PBE+D3(BJ) predicts that Ga2TeSe (P3m1, #156) (+2.4% biaxial strain in the (0001) plane) has an E_strain of 7.913 meV/atom and an avg. in-plane stress (+ = tension) of 1.991 GPa.